We ran TM on FrKAlAgCl6 (F-43m) and found that its threshold energy for strong absorption (10 per micrometer) is 5.038 eV, its reflectivity R(λ = 589 nm) is 10.22 %, its optical constant n at 589 nm is 1.940, its extinction coefficient k at 589 nm is 0.000, its optical constant n at 193 nm is 2.142 and its extinction coefficient k at 193 nm is 0.513.
When Mn3ZnSeTe3 (P3m1) (on the lattice of Cd3ZnSeTe3) is calculated with HSE06, the threshold energy for strong absorption (10 per micrometer) is 3.296 eV, the reflectivity R(λ = 589 nm) is 20.65 %, the optical constant n at 589 nm is 2.664, the extinction coefficient k at 589 nm is 0.076, the optical constant n at 193 nm is 1.982 and the extinction coefficient k at 193 nm is 1.946.
When reidite (ZrSiO4) (I41/a) (at 4 GPa) is calculated with HSE06, the threshold energy for strong absorption (10 per micrometer) is 6.317 eV, the reflectivity R(λ = 589 nm) is 10.29 %, the optical constant n at 589 nm is 1.945, the extinction coefficient k at 589 nm is 0.000, the optical constant n at 193 nm is 2.429 and the extinction coefficient k at 193 nm is 0.228. Experimentally, ZrSiO4 (zircon, I41/amd) at ambient pressure has a refractive index of 1.92 (visible light).
When Lu₂Pb₂O₇ (Fd3̄m) (lattice parameters set to Lu₂Ru₂O₇ values) is calculated with r2SCAN, the threshold energy for strong absorption (10 per micrometer) is 3.442 eV, the reflectivity R(λ = 589 nm) is 15.98 %, the optical constant n at 589 nm is 2.332, the extinction coefficient k at 589 nm is 0.001, the optical constant n at 193 nm is 2.058 and the extinction coefficient k at 193 nm is 0.585.
We ran SCAN0 on ordered Cs₀.₅K₀.₅GeSb (P3m1) (lattice parameters set to CsKGe₂As₂ values) and found that its threshold energy for strong absorption (10 per micrometer) is 2.883 eV, its reflectivity R(λ = 589 nm) is 28.84 %, its optical constant n at 589 nm is 3.320, its extinction coefficient k at 589 nm is 0.002, its optical constant n at 193 nm is 1.699 and its extinction coefficient k at 193 nm is 2.542.
We ran HLE17 on WTeO₆ (R3̄) and found that its threshold energy for strong absorption (10 per micrometer) is 2.604 eV, its reflectivity R(λ = 589 nm) is 23.29 %, its optical constant n at 589 nm is 2.865, its extinction coefficient k at 589 nm is 0.001, its optical constant n at 193 nm is 1.018 and its extinction coefficient k at 193 nm is 0.744.
When Ge₂SiN₄ (I4̄2d) (+2% strain applied along the [001] axis) is calculated with HSE06, the threshold energy for strong absorption (10 per micrometer) is 5.938 eV, the reflectivity R(λ = 589 nm) is 12.88 %, the optical constant n at 589 nm is 2.120, the extinction coefficient k at 589 nm is 0.000, the optical constant n at 193 nm is 2.657 and the extinction coefficient k at 193 nm is 0.264.
When zinc-blende MgSe (biaxial ε_∥ = -3%, (001) plane) is calculated with r2SCAN, the threshold energy for strong absorption (10 per micrometer) is 4.609 eV, the reflectivity R(λ = 589 nm) is 14.20 %, the optical constant n at 589 nm is 2.210, the extinction coefficient k at 589 nm is 0.000, the optical constant n at 193 nm is 2.055 and the extinction coefficient k at 193 nm is 1.907. When unstrained MgSe (phase not stated) is measured, the refractive index is 2.44 (at 589 nm).
When PbN₃I (P2₁/m) is calculated with GW (G₀W₀@r2SCAN), the threshold energy for strong absorption (10 per micrometer) is 3.722 eV, the reflectivity R(λ = 589 nm) is 18.75 %, the optical constant n at 589 nm is 2.528, the extinction coefficient k at 589 nm is 0.000, the optical constant n at 193 nm is 1.453 and the extinction coefficient k at 193 nm is 2.015.
When ordered Si₀.₅Sn₀.₅ (P3m1) is calculated with TASK, the threshold energy for strong absorption (10 per micrometer) is 2.253 eV, the reflectivity R(λ = 589 nm) is 38.26 %, the optical constant n at 589 nm is 4.218, the extinction coefficient k at 589 nm is 0.314, the optical constant n at 193 nm is 0.977 and the extinction coefficient k at 193 nm is 2.599.
When CO₂ (P4₂/mnm) (external pressure of 4 GPa) is calculated with r2SCAN+D3(BJ), the threshold energy for strong absorption (10 per micrometer) is 8.187 eV, the reflectivity R(λ = 589 nm) is 6.053 %, the optical constant n at 589 nm is 1.653, the extinction coefficient k at 589 nm is 0.000, the optical constant n at 193 nm is 1.917 and the extinction coefficient k at 193 nm is 0.000. Measurements on CO2 (cubic) at ambient pressure find a refractive index of 1.4 (at 589 nm, solid CO2).
When InNbP2O8 (C2/m) is calculated with PBEsol, the threshold energy for strong absorption (10 per micrometer) is 3.338 eV, the reflectivity R(λ = 589 nm) is 15.11 %, the optical constant n at 589 nm is 2.271, the extinction coefficient k at 589 nm is 0.043, the optical constant n at 193 nm is 1.212 and the extinction coefficient k at 193 nm is 1.002.
When Mg₂ZnSnO₄ (C2/m) is calculated with r2SCAN, the threshold energy for strong absorption (10 per micrometer) is 1.417 eV, the optical constant n at 589 nm is 2.093, the extinction coefficient k at 589 nm is 0.179, the optical constant n at 193 nm is 1.885 and the extinction coefficient k at 193 nm is 1.141.
When HRhS₂ (Pmn2₁) is calculated with r2SCAN+D3(BJ), the threshold energy for strong absorption (10 per micrometer) is 1.124 eV, the reflectivity R(λ = 589 nm) is 31.20 %, the optical constant n at 589 nm is 2.885, the extinction coefficient k at 589 nm is 1.296, the optical constant n at 193 nm is 1.623 and the extinction coefficient k at 193 nm is 1.155.
We ran SOGGA11-X on chalcopyrite CuBSe₂ (I4̄2d) (biaxial ε_∥ = -4.5%, (001) plane) and found that its threshold energy for strong absorption (10 per micrometer) is 5.151 eV, its reflectivity R(λ = 589 nm) is 20.25 %, its optical constant n at 589 nm is 2.637, its extinction coefficient k at 589 nm is 0.000, its optical constant n at 193 nm is 3.122 and its extinction coefficient k at 193 nm is 1.414.
We ran rev-vdW-DF2 on SrPbZn₂O₂S₂ (P3m1) (-1.2% strain applied along the [112̄0] axis) and found that its threshold energy for strong absorption (10 per micrometer) is 2.989 eV, its reflectivity R(λ = 589 nm) is 23.40 %, its optical constant n at 589 nm is 2.874, its extinction coefficient k at 589 nm is 0.005, its optical constant n at 193 nm is 2.118 and its extinction coefficient k at 193 nm is 1.810.